Computed values

AlSc2N3 in #139, (001) surface plane, 13.1 Å thin film by PBEsol (remark: doubtful: it includes the strain energy of another functional's geometry) → specific surface energy 1.2 J/m²